First-principles data

GAM gives Pd incorporated on the Au sublattice (8-fold site) in Ca2Au3Zn4Sn in C222 (1 in every 9 substituted) (remark: doubtful: it includes the strain energy of another functional's geometry) a substitution energy E_sub of -0.59 eV.
SevenNet-0 (machine-learned potential) predicts that Nb incorporated on the Zr sublattice (11-fold site) in Hf2Zr7 in P-62m (1 in every 21 substituted) has a substitution energy E_sub of 0.28 eV.